Q: What does HSE06 hybrid DFT give for PPbTe2Y4 in #74?
A: The theoretical band gap is 0.0 eV.

Task: estimate the HSE06 hybrid DFT result for FeIn3Ir4 in #123 ((001)-plane biaxial strain: +2.4%, cell clamped out of plane).
Answer: theoretical band gap 0.0 eV

Q: What does sX-LDA give for BCuSSe in #9?
A: The theoretical band gap is 2.4 eV.

Q: What does HSE06 hybrid DFT give for Rb2LiAuH6 in I4/mmm (+1% uniaxial strain along [100])?
A: The theoretical band gap is 3.6 eV.

Task: estimate the GW (G0W0@PBE) result for wurtzite germanium carbide (ε_biax = -0.75% in the (0001) plane).
Answer: theoretical band gap 3.1 eV

Task: estimate the r2SCAN meta-GGA result for BaPdSiGe2 in I4mm (+0.75% biaxial strain in the (001) plane).
Answer: theoretical band gap 0.0 eV

Task: estimate the r2SCAN meta-GGA result for Cu2Mg2Sr in #139.
Answer: theoretical band gap 0.0 eV

Task: estimate the rSCAN result for PbMg5Se4Te2 in P3m1.
Answer: theoretical band gap 1.6 eV